Simulation summary

| formula | space group | system | functional | mean density of states in a window of roughly ±0.4 eV centred on EF [states/eV per atom] |
|---|---|---|---|---|
| CaAl2Si2 | P-3m1 | Ga substituting for Si, 16.7% Ga | PBEsol | 0.241 |